Simulation summary

orthorhombic LiBi3O4At2 in Amm2, orthorhombic by DFT-PBEsol => lowest q = 0 optical phonon frequency ν_opt (minus sign if imaginary) 46.40 1/cm
hexagonal intermetallic AgGa3Al in P63mc, hexagonal by PET-MAD-S 1.6 (machine-learned potential) => lowest q = 0 optical phonon frequency ν_opt (minus sign if imaginary) 13.88 1/cm
hexagonal iron aluminum silicide (Fe3Al2Si) in P63/mmc, hexagonal by DFT-PBEsol => lowest q = 0 optical phonon frequency ν_opt (minus sign if imaginary) 118.7 1/cm
monoclinic Sc5SiS5 in C2/m, monoclinic by MACE-MPA-0 (machine-learned potential) => lowest q = 0 optical phonon frequency ν_opt (minus sign if imaginary) 115.3 1/cm
monoclinic AgInSeTe in Cc, monoclinic by PET-MAD-S 1.6 (machine-learned potential) => lowest q = 0 optical phonon frequency ν_opt (minus sign if imaginary) 26.38 1/cm
cubic intermetallic Co3Pd in Pm-3m, cubic by DFT-PBEsol => lowest q = 0 optical phonon frequency ν_opt (minus sign if imaginary) 102.3 1/cm
La2AsBi in R-3m by DFT-PBEsol => lowest q = 0 optical phonon frequency ν_opt (minus sign if imaginary) 91.34 1/cm
V2FePt6 in P-62m by DFT-PBEsol (remark: not the ground state) => lowest q = 0 optical phonon frequency ν_opt (minus sign if imaginary) 78.58 1/cm